First-principles data

formula; space group; method; result
Nb-Rh-Pd compound Nb₆RhPd; Pm3̄; r2SCAN+rVV10; "solar absorptivity of a planar surface 31 %; localised surface plasmon Q factor (−ε1/ε2) for 633 nm light 0.20; reflectance at 633 nm 66 %; light transmittance τv of a layer of thickness 10 nm under daylight illumination 11 %; difference in %R between polarizations (λ = 633 nm) 0 points; mean imaginary relative permittivity ε″ due to interband transitions in the 800–2500 nm range 73.6"
Lu-Rh compound LuRh₃; Pm3̄m; r2SCAN meta-GGA; "spectral width of the transparent region above the lowest plasmon frequency 0.00 eV; hyperbolic bandwidth 0.00 eV; CIELAB chroma 3; perceptual lightness L* 89; a* -1; b* component in CIE L*a*b* color space 3"
lithium magnesium oxide Li₂MgO₂; P3̄m1; r2SCAN+rVV10; net magnetization 0.00 μB/atom
ScI₃ (scandium iodide); R3̄; HSE06+D3; cell volume per atom 35.6 Å3/atom